According to r²SCAN, K2NaPbF8 (space group P2/m) has a field gradient Vzz (K) of -2.56 ×10²¹ V/m², a field gradient's asymmetry (K) of 0.35, a quadrupole coupling size (K) of 3.73 MHz, a highest NQR line (K) of 1.90 MHz, a field gradient Vzz (Na) of -1.26 ×10²¹ V/m² and a field gradient's asymmetry (Na) of 0.76.

According to r²SCAN, orthorhombic Ca2AgO2(AsO4) (space group Cmc21) has a shear modulus of 21.2 GPa, a Young's modulus of 56.0 GPa, a Poisson ratio of 0.32, a density of 4.11 g/cm³, a hydrostatic bulk modulus of 38.7 GPa and a universal anisotropy index of 7.1.